Computed values

PET-OMAD-S (machine-learned potential) gives In3Ga3As2Sb4 (Pmm2) a G_VRH of 23.13 GPa, an E_VRH of 59.86 GPa, a Poisson's ratio (Hill) of 0.294, a Vickers hardness predicted by an empirical model of 3.493 GPa, a polycrystalline longitudinal elastic wave velocity vl of 3.759 km s⁻¹ and a S-wave velocity of the polycrystalline material of 2.031 km s⁻¹.
SevenNet-0+D3(BJ) (machine-learned potential) gives monoclinic AlGa3CO4 (Cc, monoclinic) a G_VRH of 43.26 GPa, an E_VRH of 115.1 GPa, a highest phonon frequency at q = 0 for the cell used in the calculation of 811.1 1/cm, a formation energy referenced to the Cmc21 phases of Al4CO4 and Ga4CO4 of 1.792 meV atom⁻¹, a Poisson's ratio (Hill) of 0.331 and a polycrystalline longitudinal elastic wave velocity vl of 6.344 km s⁻¹.
EAM (force field) gives PtAg3 (C2/m) a G_VRH of 43.68 GPa, an E_VRH of 118.6 GPa, a Poisson's ratio (Hill) of 0.358, a polycrystalline longitudinal elastic wave velocity vl of 3.820 km s⁻¹, a S-wave velocity of the polycrystalline material of 1.796 km s⁻¹ and a Debye temperature derived from elastic moduli of 239.3 K.
PET-OMat-S (machine-learned potential) gives Ga2AlPAs2 (Cm) a G_VRH of 41.45 GPa, an E_VRH of 102.9 GPa, a Poisson's ratio (Hill) of 0.242, a Vickers hardness predicted by an empirical model of 6.258 GPa, a polycrystalline longitudinal elastic wave velocity vl of 5.363 km s⁻¹ and a S-wave velocity of the polycrystalline material of 3.129 km s⁻¹.
PET-OMat-S (machine-learned potential) predicts that tetragonal LaRh2P2 (I4/mmm, tetragonal) has a G_VRH of 20.69 GPa, an E_VRH of 58.00 GPa, a C11 of 215.4 GPa, a C12 of 91.44 GPa, a C13 of 73.55 GPa and a C33 of 88.68 GPa.
MACE-MPA-0+D3(BJ) (machine-learned potential) gives orthorhombic In2SnTeO8 (Cmmm, orthorhombic) a G_VRH of 68.00 GPa, an E_VRH of 178.9 GPa, a Poisson's ratio (Hill) of 0.315, a polycrystalline longitudinal elastic wave velocity vl of 6.183 km s⁻¹, a S-wave velocity of the polycrystalline material of 3.212 km s⁻¹ and a Debye temperature derived from elastic moduli of 458.9 K.
MACE-MPA-0 (machine-learned potential) predicts that tetragonal Ag2SeI4 (I4/m, tetragonal) has a G_VRH of 5.12 GPa, an E_VRH of 11.66 GPa, a C11 of 12.94 GPa, a C12 of -3.71 GPa, a C13 of 4.37 GPa and a C33 of 19.56 GPa.
PET-OMAD-S (machine-learned potential) predicts that tetragonal TaRuRhAl (I-4m2, tetragonal) has a G_VRH of 98.87 GPa, an E_VRH of 259.6 GPa, a C11 of 335.0 GPa, a C12 of 168.4 GPa, a C13 of 189.7 GPa and a C33 of 315.0 GPa.
EAM (force field) predicts that CoPdNi4 (Cmmm) has a G_VRH of 66.51 GPa, an E_VRH of 176.4 GPa, a Poisson's ratio (Hill) of 0.326, a polycrystalline longitudinal elastic wave velocity vl of 5.214 km s⁻¹, a S-wave velocity of the polycrystalline material of 2.648 km s⁻¹ and a Debye temperature derived from elastic moduli of 389.5 K.
PET-OMat-S (machine-learned potential) predicts that orthorhombic TiMoPtAl3 (Amm2, orthorhombic) has a G_VRH of 76.46 GPa, an E_VRH of 196.3 GPa, a Poisson's ratio (Hill) of 0.284, a polycrystalline longitudinal elastic wave velocity vl of 5.774 km s⁻¹, a S-wave velocity of the polycrystalline material of 3.172 km s⁻¹ and a Debye temperature derived from elastic moduli of 424.1 K.
SevenNet-l3i5 (machine-learned potential) gives RbCa2TaO5 (Immm) a G_VRH of 56.82 GPa, an E_VRH of 145.3 GPa, a Poisson's ratio (Hill) of 0.279, a polycrystalline longitudinal elastic wave velocity vl of 5.957 km s⁻¹, a S-wave velocity of the polycrystalline material of 3.298 km s⁻¹ and a Debye temperature derived from elastic moduli of 442.9 K.
PET-OMat-S (machine-learned potential) predicts that orthorhombic BaSc2Zn2 (Cmmm, orthorhombic) has a G_VRH of 12.72 GPa, an E_VRH of 32.71 GPa, a Poisson's ratio (Hill) of 0.285, a polycrystalline longitudinal elastic wave velocity vl of 3.105 km s⁻¹, a S-wave velocity of the polycrystalline material of 1.701 km s⁻¹ and a Debye temperature derived from elastic moduli of 188.1 K.